Simulation summary

Calculations on the recoil ejection of SiCl from the surface of 2×1-reconstructed Si0.5Ge0.5(100) with one H on each dimer atom, modified by H-to-Cl replacement at 0.8 per nm² (1.22 nm² cell, 0 K, one simulation of a 8.045 eV kick along the outward normal to the whole SiCl unit, which is anchored by 3 Si-Ge bonds and whose Si sits 1.94 Å below the top atom) with r2SCAN molecular dynamics yield a greatest force pulling the SiCl back of 4.18 eV/Å, a rise of the SiCl at the greatest force of 1.00 Å, an angle of its flight from the normal (as the SiCl comes clear) of 48 degrees, a kinetic energy of its lateral motion (as the SiCl comes clear) of 0.41 eV, a kinetic energy of its rotation and vibration (as the SiCl comes clear) of 0.02 eV and a kinetic energy of the slab (as the SiCl comes clear) of 0.64 eV.